First-principles data

Task: estimate the r²SCAN result for a Si dangling bond (backed by two O and one Si) with added H near the interface of SiO2 on Si(110) (1.4 Å into the amorphous SiO2 from interface 1) (remark: one site in one model; a lower structure may be missing; the same calculation in HSE06 missed its lab check).
Answer: binding energy (positive if bound) relative to interstitial H 7.7 Å into the Si (Fermi level at the VBM of Si) 2.27 eV, binding energy (positive if bound) relative to interstitial H 7.7 Å into the Si (Fermi level at mid-gap of Si) 2.94 eV and binding energy (positive if bound) relative to interstitial H 7.7 Å into the Si (Fermi level at the CBM of Si) 2.94 eV